Computed values

Zr2Mn (space group P-3m1) | DFT-r2SCAN | interband ε2 (3 eV): 17 | interband ε2 (5 eV): 10